Calculated properties

Task: estimate the optB86b-vdW result for orthorhombic Mg₃Hf₂TiPd₆ (Cmmm, No. 65) (remark: doubtful: it includes the strain energy of another functional's geometry).
Answer: energy of mixing from MgHfPd2 and MgTiPd2 in the P4/mmm structure 3.221 meV/atom